Simulation summary

Formula  Space group  Case  Theory  Remark  Surface energy σ [J/m^2]
rock-salt ScSb  Fm-3m  (001) surface, 11.8 Å film  GGA-PBEsol  doubtful: it includes the strain energy of another functional's geometry  0.66
Ni₅Pt  Cmmm, no. 65  (100) slab, 5.4-Å-thick slab  MEAM (force field)  -  1.94
AlGaNP  R3m, no. 160  (11-20) slab, 3.5-Å-thick slab  PBE+D3(BJ)  doubtful: it includes the strain energy of another functional's geometry  0.75
As₃In₅P₂  R3m, no. 160  (11-20) slab, 8.6-Å-thick slab  GGA-PBE  -  0.47
Li  Fm-3m  (110) surface, 6.1 Å film  MACE-MPA-0 (machine-learned potential)  -  0.51
Al₂CuRu  P4/mmm, no. 123  (110) slab, 6.5-Å-thick slab  DFT-LDA  doubtful: it includes the strain energy of another functional's geometry  1.98
Pb₆S₅Se  C2/m, no. 12  (010) slab, 6.3-Å-thick slab  PET-OMat-S (machine-learned potential)  -  0.56
CGe₄Si₃  Cm, no. 8  (010) slab, 5.6-Å-thick slab  DFT-LDA  doubtful: it includes the strain energy of another functional's geometry  1.04
MoSi₄W  Cmmm, no. 65  (010) slab, 15.6-Å-thick slab  GGA-PBEsol  -  2.72
InRbTe₂  I4/mcm, no. 140  (101) slab, 8.5-Å-thick slab  PET-OMAD-S (machine-learned potential)  -  0.32
W4Mo  R-3m  (0001) surface, 4.5 Å film  r²SCAN  -  3.75
HfGa  P-6m2  (11-20) surface, 7.8 Å film  GGA-PBE  -  1.33